formula; space group; case; functional; result
BaCaGeS4; P2_1/m; uniaxially strained by -3% along [100], zero transverse strain; r2SCAN; "avg. NN distance rNN 2.407 Å; shortest bond length from Ca to its first coordination sphere 2.806 Å; longest Ca bond length in the first coordination shell 2.929 Å"
MgFe2Pd9; I4/mmm; I4/mmm order with 67% unlike pairs; MACE-MPA-0 (machine-learned potential); formation enthalpy -0.2 eV per atom